[PBEsol] GeO2 [Ibam]: hole mass (harmonic mean over directions) = 3.543 m_e
[OFR2] BeCd₃S₂Te₂ [R3m]: hole mass (harmonic mean over directions) = 0.265 m_e